1. RuCo5Al6 in C2/m: HSEsol mean density of states in a window of roughly ±0.4 eV centred on EF 0.133 states/eV per atom
2. VSnS4 in P21/c, neutral S vacancy (next to 1 S and 1 V), 24-atom cell: DFT-PBEsol mean density of states in a window of roughly ±0.4 eV centred on EF 0.469 states/eV per atom, spin polarization around the Fermi energy 44.59 %, net spin magnetic moment per cell 4.185 μ_B, maximum spin magnetic moment on a single atom 1.220 μ_B
3. orthorhombic V3Ru5 in Pbam, No. 55, hafnium incorporated on the vanadium sublattice (Hf_V) (8-fold site), sublattice concentration 1/12: DFT-r2SCAN mean density of states in a window of roughly ±0.4 eV centred on EF 0.550 states/eV per atom
4. tetragonal TaNb5Ir2 in P-4m2, No. 115, zirconium incorporated on the niobium sublattice (Zr_Nb) (site 2 of 2), sublattice concentration 1/20: DFT-HSE06 mean density of states in a window of roughly ±0.4 eV centred on EF 0.438 states/eV per atom
5. tetragonal Cs2TaCl4I2 in I4/mmm, No. 139: DFT-PBEsol (remark: doubtful: a missing or small moment may come from starting with too little spin, or none) mean density of states in a window of roughly ±0.4 eV centred on EF 0.760 states/eV per atom
6. tetragonal Rh2CuSi in P4/mmm, No. 123, neutral rhodium antisite on the copper site (Rh_Cu), 32-atom supercell: r2SCAN+SOC mean density of states in a window of roughly ±0.4 eV centred on EF 0.570 states/eV per atom
7. FeB-type TiSi in Pnma: vdW-DF mean density of states in a window of roughly ±0.4 eV centred on EF 0.418 states/eV per atom
8. Hf2ZrCN2 in C2/m, O substituting for N, 1 in 10: DFT-r2SCAN mean density of states in a window of roughly ±0.4 eV centred on EF 0.258 states/eV per atom
9. tetragonal BaZnIn3 in I4mm, No. 107, neutral interstitial boron (B_i), 25-atom supercell: DFT-PBEsol mean density of states in a window of roughly ±0.4 eV centred on EF 0.330 states/eV per atom
10. rhombohedral TaMo7 in R-3m, No. 166, vanadium incorporated on the molybdenum sublattice (site 2 of 4), sublattice concentration 1/28: r2SCAN+SOC mean density of states in a window of roughly ±0.4 eV centred on EF 0.480 states/eV per atom
11. tetragonal Zr3MoRh2 in P4/mmm, No. 123, niobium incorporated on the zirconium sublattice (Nb_Zr) (14-fold site), sublattice concentration 1/12: HISS mean density of states in a window of roughly ±0.4 eV centred on EF 0.437 states/eV per atom
12. orthorhombic MgCu2O3 in Pmmn, No. 59: DFT-HSE06 mean density of states in a window of roughly ±0.4 eV centred on EF 0.205 states/eV per atom
13. trigonal Zr8In2C3N3 in P-3m1, No. 164, hafnium incorporated on the zirconium sublattice (Hf_Zr) (next to 6 C), sublattice concentration 1/24: DFT-PBEsol (remark: doubtful) mean density of states in a window of roughly ±0.4 eV centred on EF 0.265 states/eV per atom
14. rhombohedral Ca2Pd3Ag in R-3m, No. 166, yttrium incorporated on the calcium sublattice (Y_Ca), doped with 12.5% yttrium: DFT-r2SCAN mean density of states in a window of roughly ±0.4 eV centred on EF 0.391 states/eV per atom
15. orthorhombic HfWTi2O8 in C222, No. 21, neutral oxygen vacancy (V_O) (next to 1 Hf and 2 Ti), 36-atom supercell: DFT-HSE06 mean density of states in a window of roughly ±0.4 eV centred on EF 0.085 states/eV per atom, spin polarization around the Fermi energy 95.49 %, net spin magnetic moment per cell 6 μ_B, maximum spin magnetic moment on a single atom 0.882 μ_B
16. monoclinic SrPtIn4 in P2_1/m, No. 11: OFR2 mean density of states in a window of roughly ±0.4 eV centred on EF 0.364 states/eV per atom
17. Mg3Au2Zn4 in C2/m, Li substituting for Zn (next to 2 Au, 6 Mg and 2 Zn), 1 in 16: DFT-HSE06 mean density of states in a window of roughly ±0.4 eV centred on EF 0.260 states/eV per atom
18. cubic Pt7Ag in Fm-3m, No. 225, neutral platinum vacancy (V_Pt) (next to 2 Ag and 10 Pt), 32-atom supercell: TM mean density of states in a window of roughly ±0.4 eV centred on EF 1.200 states/eV per atom
19. monoclinic TaWSi4 in C2/m, No. 12, neutral interstitial boron (B_i), 36-atom supercell: DFT (LDA) mean density of states in a window of roughly ±0.4 eV centred on EF 0.212 states/eV per atom
20. trigonal Nb2Sn4S6Se5Cl in P3m1, No. 156, distant dopant pair: DFT-r2SCAN (remark: doubtful: the average over energy may be far from the value at the Fermi level itself, and can even change the other way) mean density of states in a window of roughly ±0.4 eV centred on EF 0.151 states/eV per atom
21. Sc4BBr3Cl2 in P-1, S substituting for Br (site 1 of 2), 1 in 9: DFT (LDA) mean density of states in a window of roughly ±0.4 eV centred on EF 0.401 states/eV per atom
22. tetragonal HfPd2In in P4/mmm, No. 123: optB88-vdW mean density of states in a window of roughly ±0.4 eV centred on EF 0.501 states/eV per atom
23. monoclinic Ni2Al9 in P2_1/c, No. 14: r2SCAN+SOC mean density of states in a window of roughly ±0.4 eV centred on EF 0.314 states/eV per atom
24. Ta5WMo6 in Immm, neutral O interstitial, 24-atom cell: DFT-r2SCAN mean density of states in a window of roughly ±0.4 eV centred on EF 0.516 states/eV per atom
25. tetragonal Zr2GaSb3 in P-4m2, No. 115, neutral zirconium antisite on the antimony site (Zr_Sb) (9-fold site), 24-atom supercell: DFT-r2SCAN mean density of states in a window of roughly ±0.4 eV centred on EF 0.493 states/eV per atom
26. Mg2Mo3O8 in P63mc, In substituting for Mg (6-fold site), 1 in 4: DFT-PBEsol (remark: doubtful: a label or description may not fit the structure that was computed) mean density of states in a window of roughly ±0.4 eV centred on EF 0.184 states/eV per atom
27. monoclinic ZrTiTe4 in P2/m, No. 10: MS-B86bl mean density of states in a window of roughly ±0.4 eV centred on EF 0.399 states/eV per atom
28. trigonal Mg2HfPt3 in P-3m1, No. 164: DFT-PBEsol mean density of states in a window of roughly ±0.4 eV centred on EF 0.474 states/eV per atom, stiffness matrix element C11 221.8 GPa, stiffness matrix element C12 124.3 GPa, stiffness matrix element C13 94.38 GPa, stiffness matrix element C33 251.5 GPa, stiffness matrix element C44 17.75 GPa
29. trigonal HfZrCSb in P-3m1, No. 164, neutral native carbon interstitial (C_i), 32-atom supercell: DFT-r2SCAN mean density of states in a window of roughly ±0.4 eV centred on EF 0.422 states/eV per atom
30. tetragonal Cu3AlS4 in I-42m, No. 121: TM mean density of states in a window of roughly ±0.4 eV centred on EF 0.630 states/eV per atom
31. TiW2NbO8 in Cmmm: HISS+SOC mean density of states in a window of roughly ±0.4 eV centred on EF 0.197 states/eV per atom
32. trigonal BaSrPd2P2 in P-3m1, No. 164: DFT-r2SCAN mean density of states in a window of roughly ±0.4 eV centred on EF 0.520 states/eV per atom